According to WC, MoW2Mn6Si3 (space group C2/m, #12) (remark: doubtful: it includes the strain energy of another functional's geometry) has an energy of mixing from WMn2Si and MoMn2Si in the P4/mmm structure of 0.241 meV/atom.